{"formula": "intermetallic Ti6RhCu", "sg": "Fmmm, #69", "case": "Cu-site Ni (Ni_Cu), 1 of 4 replaced", "xc": "r²SCAN+rVV10", "electronic density of states near the Fermi level (within about 0.4 eV) [states/eV per atom]": 1.000}